Q: What does rev-vdW-DF2 give for gaseous Ga(C3H9Sb)Cl3 (C3H9Sb has SMILES [CH3][Sb]([CH3])[CH3]) (from the crystal with space group Pnma, 4 formula units per primitive cell)?
A: The harmonic frequency of the softest vibrational mode is 9 cm-1.

Task: estimate the binary-encounter-Bethe (BEB) theory on G0W0 levels//ωB97X-D3(BJ) result for gaseous CoCl2(NMe3) (name: dichloro(trimethylamine)cobalt) (remark: not checked against measurements).
Answer: Maxwellian EII rate coefficient at kT_e = 2 eV 4.2e-16 m³/s, Maxwellian EII rate coefficient at kT_e = 3 eV 3.7e-15 m³/s, Maxwellian EII rate coefficient at kT_e = 5 eV 2.5e-14 m³/s and Maxwellian EII rate coefficient at kT_e = 10 eV 1.3e-13 m³/s

Q: What does rev-vdW-DF2 give for an isolated Au adatom on the bare InAs(110) surface (remark: the same calculation in r2SCAN+rVV10 missed its lab check on barriers; the adatom is metastable, as it's lower once it enters or rearranges the surface)?
A: The lowest-barrier direction's hop activation energy is 0.058 eV.

Task: estimate the BEEF-vdW on rev-vdW-DF2 geometries result for an ordered monolayer of the aminosilane C14H16F17NSi (O-H* + R-SiMe2(NMe2) → O-SiMe2R* + HNMe2, R = 1H,1H,2H,2H-perfluorodecyl) on hydroxylated rutile SnO2(110), with 4.7 terminal OH and 4.7 bridging OH per nm² (3.11 molecules per nm², 2 per cell) (remark: this kind of calculation missed its lab check; sensitive to the slab's thickness; such changes were mostly too negative).
Answer: work function shift ΔΦ on coating (vacuum-level step, excluding band bending) 0.94 eV

Task: estimate the TASK result for V_In with 3 added H near the a-HfO2/a-In2O3 interface (3.0 Å into the amorphous In2O3 from interface 1) (remark: one site in one model; the glass itself may hold the carrier; includes a wider rearrangement of the stack; an unsure charge correction; the same calculation in HSE06 missed its lab check).
Answer: (+6/+2) charge transition level above the VBM of amorphous In2O3 0.41 eV

Q: What does LAK on r²SCAN geometries give for an O atom (bonded to 3 Ga; 2.95 Å from the defect) at interstitial H (charge +1; as a hydroxyl; nearest metals Ga at 2.4 Å, Ga at 2.5 Å, Ga at 2.6 Å, In at 2.8 Å and Ga at 2.8 Å) in amorphous InGaO_x (In/Ga = 1/5) (remark: such values missed their lab check; a learned potential made the glass)?
A: The ¹⁷O C_Q is 5.15 MHz.

Task: estimate the r²SCAN with HSE06 band edges result for N-site Si (SiN) in Al7 B1 N8 (Cm, #8) (an ordered alloy, on the 2a site with 1 B + 3 Al neighbours at a mean 1.83 Å) (remark: the host's gap may be too narrow; this method missed its lab check).
Answer: trap level Et − Ev (0/1-) 3.25 eV and trap depth Ec − Et (0/1-) 1.84 eV

Q: What does RPBE give for diffusion of the pair of substitutional Mg and a vacancy on Cu sites along the Σ5 (310)[001] symmetric tilt grain boundary in θ-CuAl2 (remark: not checked against measurements; the defect's lowest form includes an antisite, and might come apart)?
A: The segregation energy referenced to the identical defect in bulk CuAl2 (negative values favor segregation) is -0.47 eV.